Relaxed structures from a DFT study of these cases:
- bulk polar (Pca21) Hf0.5Zr0.5O2; ordered alloy, stress-free
- bulk rock-salt TiN; stress-free
- a shorted capacitor of polar (Pca21) Hf0.5Zr0.5O2 (001) between Ti-ended TiN(111) electrodes; 8 cation planes thick, ordered alloy, rock-salt TiN strained to fit the film, abrupt single-domain model

They can include metastable forms, forms that only their symmetry keeps from distorting, and reference structures, such as a clean host or a free molecule. Many lattices were held, and may come from another functional. Learned potentials proposed many of the starting structures, and made any amorphous part.

A periodic stack of film and electrode (1 H, 24 Hf, 30 N, 96 O, 40 Ti and 24 Zr atoms), relaxed in r2SCAN+rVV10 with its third lattice vector free:
215
Lattice="5.2453 0 0 0.0046 15.1053 0 0.8776 -7.6699 29.9597" pbc="T T T"
Zr 2.614 12.515 0.048
O 0.837 1.445 0.72
O 3.495 5.889 0.689
O 0.868 6.51 0.743
O 3.461 0.786 0.817
O 3.517 10.919 0.813
O 0.878 11.471 0.774
O 4.104 3.44 1.041
O 1.469 3.871 1.06
O 4.129 8.497 1.122
O 1.482 13.898 1.106
O 1.489 8.886 1.219
O 4.157 13.552 1.188
Hf 0.208 2.472 2.405
Zr 2.835 4.847 2.397
Zr 2.843 -0.201 2.491
Hf 0.248 7.518 2.47
Zr 2.856 9.869 2.504
Hf 0.232 12.536 2.464
O 1.937 1.476 3.198
O 4.597 5.85 3.196
O 1.97 6.509 3.211
O 1.99 11.558 3.223
O 4.587 0.835 3.258
O 4.626 10.877 3.262
O 3.879 3.48 3.65
O 1.241 3.836 3.66
O 3.917 8.492 3.716
O 3.907 13.531 3.735
O 1.251 13.902 3.713
O 1.272 8.871 3.753
Hf 5.135 -0.216 4.997
Zr 2.517 2.463 4.959
Hf 5.14 4.815 4.95
Zr 2.525 7.494 5.004
Hf 5.152 9.85 5.017
Zr 2.527 12.536 5.014
O 3.383 0.765 5.713
O 0.769 1.451 5.742
O 3.4 5.799 5.701
O 0.766 6.485 5.739
O 3.394 10.832 5.726
O 0.774 11.521 5.766
O 4.108 3.444 6.216
O 1.461 3.83 6.218
O 4.102 -1.589 6.276
O 1.454 -1.205 6.263
O 4.105 8.479 6.268
O 1.466 8.86 6.278
Zr 2.847 -0.211 7.528
Hf 0.225 2.474 7.504
Zr 2.844 4.815 7.499
Hf 0.239 7.512 7.522
Zr 2.854 9.868 7.538
Hf 0.239 12.552 7.539
O 1.979 1.489 8.23
O 4.597 0.798 8.27
O 4.602 5.84 8.254
O 1.98 6.517 8.252
O 4.62 10.864 8.274
O 1.994 11.568 8.254
O 3.915 -1.576 8.813
O 1.271 -1.186 8.806
O 3.907 3.46 8.753
O 1.268 3.843 8.759
O 3.922 8.498 8.803
O 1.278 8.875 8.809
Zr 2.53 2.439 10.045
Hf 5.154 4.823 10.013
Zr 2.517 -2.546 10.08
Hf 5.118 -0.223 10.07
Zr 2.534 7.51 10.056
Hf 5.149 9.848 10.059
O 0.735 1.478 10.743
O 3.408 0.788 10.84
O 3.419 5.831 10.774
O 0.79 6.483 10.832
O 3.408 10.847 10.794
O 0.778 11.524 10.787
O 1.434 -1.196 11.339
O 4.102 3.477 11.255
O 1.459 3.841 11.291
O 4.126 8.485 11.349
O 1.482 8.867 11.348
O 4.077 -1.578 11.367
Hf 5.457 2.502 12.524
Zr 2.857 4.829 12.548
Hf 5.478 -2.575 12.576
Hf 5.524 7.524 12.597
Zr 2.891 9.862 12.603
Zr 2.822 -0.255 12.702
O 1.912 1.501 13.153
O 1.998 11.55 13.334
O 4.621 5.865 13.372
O 1.989 6.494 13.395
O 4.65 10.817 13.357
O 4.495 0.942 13.535
O 3.953 3.487 13.739
O 1.185 -1.194 13.839
O 1.332 3.804 13.825
O 3.985 -1.71 13.881
O 4 8.454 13.898
O 1.372 8.889 13.902
Zr 2.61 2.249 14.958
Hf 5.203 4.76 15.048
Zr 2.446 -2.442 15.114
Hf 5.143 9.808 15.134
Hf 4.85 -0.245 15.18
Zr 2.545 7.524 15.178
O 3.832 -3.933 16.03
O 1.01 1.153 15.976
O 1.182 -3.911 16.077
O 3.928 3.624 16.148
O 1.263 6.075 16.074
O 3.896 6.148 16.107
O 1.005 -1.441 16.336
O 1.316 3.544 16.348
O 1.23 8.658 16.429
O 3.898 8.667 16.416
O 3.774 1.167 16.47
O 3.731 -1.471 16.585
Zr 2.262 -0.048 17.247
Hf 5.125 -2.882 17.431
Hf 5.154 2.523 17.444
Zr 2.6 4.866 17.416
Hf 5.223 7.245 17.365
Zr 2.574 9.989 17.533
O 0.785 -4.467 18.67
O 3.441 -3.229 18.694
O 0.88 1.169 18.7
O 3.436 2.834 18.681
O 0.753 -1.662 18.873
O 3.348 -0.17 18.966
Ti 4.257 -4.693 20.021
Ti 1.724 2.858 19.997
Ti 4.257 4.356 19.953
Ti 1.604 5.893 19.959
Ti 4.258 7.396 20.048
Ti 1.562 8.991 20.02
Ti 1.674 -3.161 20.088
Ti 4.226 -1.687 20.13
Ti 4.223 1.347 20.094
Ti 1.59 -0.174 20.16
N 2.456 7.438 20.768
N 5.159 2.857 21.133
N 2.518 4.382 21.132
N 5.125 5.888 21.1
N 2.505 -4.684 21.195
N 5.136 -3.175 21.195
N 5.096 -0.166 21.235
N 2.5 1.352 21.203
N 5.094 8.924 21.162
N 2.486 -1.663 21.251
Ti 3.382 2.877 22.347
Ti 0.746 4.383 22.302
Ti 3.366 5.904 22.306
Ti 0.794 7.401 22.339
Ti 0.723 -4.672 22.386
Ti 3.375 -3.166 22.412
Ti 0.761 -1.671 22.428
Ti 3.387 -0.153 22.4
Ti 0.766 1.369 22.381
Ti 3.346 8.89 22.353
H 2.513 7.39 22.668
N 4.252 4.391 23.548
N 4.235 -4.692 23.62
N 1.626 -3.176 23.644
N 4.25 -1.668 23.647
N 1.622 -0.147 23.645
N 4.256 1.358 23.611
N 1.64 2.865 23.585
N 1.591 5.836 23.609
N 4.329 7.412 23.615
N 1.595 8.976 23.64
Ti 5.137 -6.189 24.841
Ti 5.122 2.855 24.839
Ti 2.501 4.389 24.789
Ti 5.101 5.893 24.795
Ti 2.503 -4.678 24.875
Ti 5.119 -3.178 24.906
Ti 2.507 -1.655 24.895
Ti 5.123 -0.152 24.896
Ti 2.518 1.349 24.864
Ti 2.494 7.408 24.852
N 3.354 -6.192 26.048
N 3.406 2.88 25.988
N 0.787 4.383 25.976
N 3.369 5.883 25.986
N 5.964 7.412 26.039
N 0.778 -4.673 26.073
N 3.395 -3.187 26.116
N 5.986 -1.647 26.09
N 3.375 -0.151 26.078
N 5.993 1.35 26.072
Ti 1.684 2.872 27.09
Ti 4.291 4.37 27.061
Ti 1.64 5.909 27.091
Ti 1.561 -6.174 27.202
Ti 4.29 -4.737 27.174
Ti 1.649 -3.141 27.163
Ti 4.256 -1.67 27.208
Ti 1.655 -0.15 27.229
Ti 4.205 1.383 27.213
Ti 4.162 7.393 27.155
O 5.201 2.965 28.281
O 2.575 4.41 28.257
O 5.109 -6.343 28.441
O 2.336 7.336 28.433
O 2.346 1.438 28.54
O 5 5.907 28.482
Zr 3.444 -5.254 29.889
Hf 6.063 -2.757 29.926
Zr 3.42 -0.172 29.9
Hf 5.98 7.321 29.865
Hf 6.087 2.177 29.956
